Calculated properties

Ge2SSe (R-3m, #166) by GGA-PBE (remark: doubtful: it includes the strain energy of another functional's geometry) → formation energy -0.20 eV per atom
In2PSb (P3m1, #156) by optB88-vdW → formation energy -0.10 eV per atom
double perovskite Ba2InTaO6 by LAK → formation energy -3.07 eV per atom
Si3Ge2Sn (Imm2) by PET-OMAD-S (machine-learned potential) → formation energy 0.07 eV per atom